{"formula": "rhombohedral ordered In0.5Al0.5As0.5Sb0.5", "sg": "R3m", "case": "In-site Cd (next to 1 As and 3 Sb), 1 in 8", "xc": "HSE06", "computed energy separation between the highest filled and lowest empty states [eV]": 0.000}
{"formula": "tetragonal Zr2Pt2AlBi (1 1 0)", "sg": "I-42d", "case": "8.9 Å film", "xc": "r²SCAN", "average distance from each atom to its closest neighbor [angstrom]": 2.618, "z_max − z_min of the slab's atomic positions [angstrom]": 7.423, "shortest interatomic distance [angstrom]": 2.530}
{"formula": "monoclinic NiAu2Sn4 (0 0 1)", "sg": "C2/m", "case": "11.5 Å film", "xc": "r²SCAN+rVV10", "workfunction [eV]": 4.61}
{"formula": "tetragonal SrNbIr2Al", "sg": "I-4m2", "xc": "SG4", "density of states within about 0.4 eV of the Fermi energy [states/eV per atom]": 0.797}